crystal	space group	system	method	remark	result	measured
monoclinic Pb4Cd2SnTe7	Cm, No. 8	antimony incorporated on the lead sublattice (Sb_Pb) (site 2 of 4), 1/12 substitution	SG4	-	computed HOMO-LUMO gap 0.000 eV	-
rhombohedral Au12InSi	R-3, No. 148	-	DFT-r2SCAN	doubtful: it relaxed to a cell whose proportions differ from the given one's by over 8%	density of states N(E) averaged over approximately E_F ± 0.4 eV 0.265 states/eV per atom	-
monoclinic ordered Mg0.25Zn0.75O	P21/m, No. 11	neutral vacancy on the zinc sublattice (V_Zn) (site 1 of 3), relative to the pure elements, supercell of 32 atoms	DFT-HSE06	doubtful: it includes the strain energy of another functional's geometry	formation energy 6.12 eV	-
Cd3STe2	P1	I substituting for Te (site 1 of 4), 1 in 8	r²SCAN+SOC	doubtful: it includes the strain energy of another functional's geometry	substitutional energy 0.58 eV	-
orthorhombic TiNbO4 (100)	Pmma, No. 51	d_slab = 3.9 Å	DFT (LDA)	doubtful: it includes the strain energy of another functional's geometry	specific surface energy 0.61 J m⁻²	-
MgAgZn2	I4/mmm	-	HSE12	-	density of states N(E) averaged over approximately E_F ± 0.4 eV 0.230 states/eV per atom	-
tetragonal NiAl4 (110)	I4/mmm, No. 139	d_slab = 5.9 Å	DFT-r2SCAN	doubtful	density of states N(E) averaged over approximately E_F ± 0.2 eV 0.453 states/eV per atom	-
hexagonal Y2PtSi3	P6/mmm, No. 191	hafnium incorporated on the yttrium sublattice (Hf_Y) (next to 12 Si), 1/8 substitution	optB88-vdW	-	density of states N(E) averaged over approximately E_F ± 0.4 eV 0.318 states/eV per atom	-
orthorhombic Cs3H2F	Immm, No. 71	-	DFT-r2SCAN	-	m_h* (harmonic average over directions) 1.233 mₑ	-
monoclinic BaSe2O5	C2/c, No. 15	2D slab, 2-layer slab	TASK	-	ionization energy 6.43 eV	-
orthorhombic ZrGe (010)	Cmcm, No. 63	d_slab = 15.1 Å	DFT-r2SCAN	-	mean nearest-neighbour distance 2.738 Å; vertical distance between the film's topmost and bottommost nuclei 12.83 Å; min. internuclear distance 2.699 Å	-
orthorhombic ordered In0.5Ga0.5Sb (110)	Pmc21, No. 26	d_slab = 11.6 Å	DFT-PBEsol	-	computed bandgap energy 0.50 eV	bulk In0.5Ga0.5Sb (alloy, F-43m): band gap 0.43 eV